Simulation summary

When monoclinic ZrRuSi [P2₁/m, No. 11] is calculated with PET-MAD-S 1.6 (machine-learned potential), the relative energy vs. the P6̄2m polymorph is 64.32 meV/atom. When orthorhombic HgScAu [Cmcm, No. 63] is calculated with WC (remark: doubtful: it includes the strain energy of another functional's geometry), the relative energy vs. the P6̄2m polymorph is -34.50 meV/atom. We ran WC on AgZn5 [P4/mmm] (remark: doubtful: it includes the strain energy of another functional's geometry) and found that its relative energy vs. the P6̄2m polymorph is 48.64 meV/atom.